With PW91, we obtain for CrO2 in Pbcn a density of states within about 0.4 eV of the Fermi energy of 0.412 states/eV per atom, a spin polarization near EF of 99.75 % and a largest single-site spin moment (m_max) of 2.043 Bohr magnetons.
Calculations on ZnCdHg2S2Te2 in P3m1 (-1% biaxial strain in the (0001) plane) with PET-OMat-S (machine-learned potential) yield an atomic volume of 29.5 Å³/atom.
Calculations on Sn3Si in P3m1 (-3% biaxial strain parallel to (0001)) with SevenNet-0 (machine-learned potential) yield an atomic volume of 31.0 Å³/atom.
Calculations on an ultrathin sheet of MoSSe with HSE06@PBE yield a calculated Eg^dir of 2.262 eV.
With MACE-MPA-0 (machine-learned potential), we obtain for Al3Ti3C4 in P3m1 a ΔHf of -0.29 eV atom⁻¹.
Calculations on Ti8C5 in R-3m (-0.75% uniaxial deformation along [0001]) with DFT-PBE yield a density of states within about 0.4 eV of the Fermi energy of 0.508 states/eV per atom, a strain energy Es of 0.593 meV atom⁻¹ and an applied uniaxial stress (σ > 0 for tension) of -2.062 GPa.
Calculations on Hg4InFeO7 in P6_3/mmc with DFT (r2SCAN) yield a largest single-site spin moment (m_max) of 3.990 Bohr magnetons.
Calculations on Y3Co3As4 in I-43d with DFT-PBE yield a net spin moment of 0.22 Bohr magnetons per atom.